Simulation summary

At the PET-OMAD-S (machine-learned potential) level, orthorhombic ordered PbTe0.875Se0.125 (Fmm2) shows a Hill shear modulus of 14.28 GPa, a Young's modulus E in the Hill approximation of 38.17 GPa, a highest Γ-point phonon frequency of the simulation cell of 102.9 1/cm, a mixing enthalpy with respect to Cmcm PbTe and Cmcm PbSe of 3.879 meV atom⁻¹, an isotropic Poisson ratio (VRH) of 0.336 and an aggregate compressional wave velocity VP of 2.657 km/s.